Computed values

| Compound | Space group | Case | Functional | Remark | Result |
|---|---|---|---|---|---|
| TaNbW2C2 | P3m1 | - | DFT-HSE06 | doubtful: it includes the strain energy of another functional's geometry | formation energy per atom -0.40 eV/atom |
| PdNi2Zn | P4/mmm, no. 123 | - | rMS-RPBEl | - | magnetization M 0.34 μB/atom |
| L21 TiPd2In | - | - | rVV10 | - | formation energy per atom -0.53 eV/atom |
| SrCuGe | P6_3/mmc, no. 194 | - | MN12-L | - | calculated band gap 0.00 eV |
| NbVCN | P-6m2, no. 187 | - | DFT-PBEsol | - | min. optical phonon freq. at Γ (imag. as negative) 139.9 cm⁻¹ |
| Sc2HfAlN | P4/mmm | on the lattice of Sc2TiAlN | v2-sregTM | - | calculated band gap 0.00 eV |
| BaSr2O3 | Immm, no. 71 | - | AM05 | - | calculated direct gap Eg,dir 2.475 eV |
| LiSi | P3m1, no. 156 | - | DFT (LDA) | - | density of states within about 0.2 eV of the Fermi energy 0.119 states/eV per atom |